Ca2YAg3 in P4/mmm | r2SCAN | calculated energy gap: 0.00 eV
C7H8ClNO3S in No. 9 | HSE06 | calculated energy gap: 5.10 eV
RbNiAsBr6 in No. 149 | HSE06 | calculated energy gap: 3.32 eV
MgAgZnAl2 in No. 107 | r2SCAN | calculated energy gap: 0.00 eV
YPdPt2Si2 in P-3m1 | r2SCAN | calculated energy gap: 0.00 eV
CsPu2F6 in No. 12 | HSE06 | calculated energy gap: 0.25 eV
Tl3U2NpS6 in No. 12 | HSE06 | calculated energy gap: 0.81 eV
calcium diselenite in No. 61 | r2SCAN | calculated energy gap: 3.94 eV
CsY5S8 in No. 12 | HSE06 | calculated energy gap: 3.09 eV
CuMgF5 in No. 14 | HSE06 | calculated energy gap: 3.72 eV
K2NaGaP2 in Ibam | HSE06 | calculated energy gap: 2.26 eV
C36H30Cl6Te3 in No. 148 | r2SCAN+rVV10 | calculated energy gap: 3.37 eV
Ca2Ni4RhGe3 in No. 115 | r2SCAN | calculated energy gap: 0.00 eV
TlAgTiBr6 in No. 149 | HSE06 | calculated energy gap: 1.63 eV
silicon pyrophosphate in No. 2 | HSE06 | calculated energy gap: 8.03 eV
Sr2CuAs2 in No. 12 | HSE06 | calculated energy gap: 0.31 eV
Rb5Np2F12 in No. 12 | HSE06 | calculated energy gap: 0.30 eV
Ba6Au3Br2 in C2/m | r2SCAN | calculated energy gap: 0.00 eV
Au2Ge in No. 60 | HSE06 | calculated energy gap: 0.00 eV
Li2PuPd2P2 in R-3m | HSE06 | calculated energy gap: 0.00 eV
Ba3Ru2IrO9 in No. 166 | HSE06 | calculated energy gap: 0.00 eV
CsAgSiO3 in No. 12 | HSE06 | calculated energy gap: 3.64 eV
K2AcPuS4 in No. 10 | HSE06 | calculated energy gap: 2.41 eV
calcite-type ferric borate | HSE06 | calculated energy gap: 3.67 eV